tetragonal ReTa4 [I4/m] by r²SCAN → mean energy of a set of vacancies 3.35 eV
orthorhombic ordered Ta1.5Nb0.5Si [Cmmm] by r²SCAN → mean energy of a set of vacancies 2.78 eV
hexagonal Al9Mg2Nb2Sc2Zr4 [P-6m2] by r²SCAN → mean energy of a set of vacancies 1.69 eV
Sr3Th6Sn2Bi3Sb4 [P31m] by r2SCAN+rVV10 → mean energy of a set of vacancies 2.90 eV